First-principles data

With DFT-r2SCAN, we obtain for Ta7W5 (Cmmm) a density ρ of 17.80 g cm⁻³, an energy relative to the most stable decomposition products of 26 meV atom⁻¹, a cohesive energy E_c of 8.00 eV/atom and a total density of states (TDOS) at E_F of 0.80 per eV per atom.

With r2SCAN+U, we obtain for NdMnO3 (Pnma) a density ρ of 6.80 g cm⁻³ and an energy relative to the most stable decomposition products of -59 meV atom⁻¹.

Calculations on MgCa₂Cl₆ (#12) with r2SCAN+U+rVV10 yield a density ρ of 2.28 g cm⁻³ and an energy relative to the most stable decomposition products of 39 meV atom⁻¹.

With DFT-r2SCAN, we obtain for MgSc₂N (#63) a density ρ of 3.07 g cm⁻³, an energy relative to the most stable decomposition products of 58 meV atom⁻¹, a cohesive energy E_c of 4.69 eV/atom and a total density of states (TDOS) at E_F of 0.64 per eV per atom.

Calculations on γ-dicalcium silicate with DFT-r2SCAN yield a density ρ of 2.98 g cm⁻³, an energy relative to the most stable decomposition products of -24 meV atom⁻¹ and a cohesive energy E_c of 6.21 eV/atom. As measured, it has a density of 2.97 g/cm³ (γ, 298 K).

Calculations on Mg2CdS3 (Cmc21) with r2SCAN+rVV10 yield a density ρ of 3.06 g cm⁻³, an energy relative to the most stable decomposition products of 33 meV atom⁻¹ and a cohesive energy E_c of 3.73 eV/atom.

Calculations on CdAg₂SiTe₃S (#8) with r2SCAN+rVV10 yield a density ρ of 5.64 g cm⁻³, an energy relative to the most stable decomposition products of 63 meV atom⁻¹ and a cohesive energy E_c of 3.14 eV/atom.

With DFT-r2SCAN, we obtain for Sc5HfN5 (C2/m) a density ρ of 5.71 g cm⁻³, an energy relative to the most stable decomposition products of 28 meV atom⁻¹, a cohesive energy E_c of 6.56 eV/atom and a total density of states (TDOS) at E_F of 0.28 per eV per atom.

Calculations on ScKSe₂ (#166) with DFT-r2SCAN yield a density ρ of 3.85 g cm⁻³, an energy relative to the most stable decomposition products of -131 meV atom⁻¹ and a cohesive energy E_c of 4.36 eV/atom.

With DFT (LDA), we obtain for Bi3Te (Pmmm) a density ρ of 9.72 g cm⁻³, an energy relative to the most stable decomposition products of 55 meV atom⁻¹ and a total density of states (TDOS) at E_F of 0.62 per eV per atom.

With r2SCAN+rVV10, we obtain for InSbTe₃ (#160) a density ρ of 5.86 g cm⁻³, an energy relative to the most stable decomposition products of 39 meV atom⁻¹ and a cohesive energy E_c of 2.83 eV/atom.

Calculations on CuNi₂Ca₂ (#71) with DFT-r2SCAN yield a density ρ of 4.76 g cm⁻³, an energy relative to the most stable decomposition products of 12 meV atom⁻¹, a cohesive energy E_c of 3.58 eV/atom and a total density of states (TDOS) at E_F of 0.45 per eV per atom.

Calculations on CaCu2SiTe3S (Cm) with r2SCAN+rVV10 yield a density ρ of 4.92 g cm⁻³, an energy relative to the most stable decomposition products of 118 meV atom⁻¹ and a cohesive energy E_c of 3.81 eV/atom.

With DFT-r2SCAN, we obtain for CuHf₂Si₄ (#63) a density ρ of 8.15 g cm⁻³, an energy relative to the most stable decomposition products of 3 meV atom⁻¹, a cohesive energy E_c of 5.56 eV/atom and a total density of states (TDOS) at E_F of 0.25 per eV per atom.

Calculations on Sn₂MgO₅ (#63) with DFT-r2SCAN yield a density ρ of 5.46 g cm⁻³, an energy relative to the most stable decomposition products of 57 meV atom⁻¹ and a cohesive energy E_c of 4.90 eV/atom.

With DFT-PBEsol, we obtain for Al₇Au₃Ho (#167) a density ρ of 8.11 g cm⁻³, an energy relative to the most stable decomposition products of -30 meV atom⁻¹ and a total density of states (TDOS) at E_F of 0.19 per eV per atom.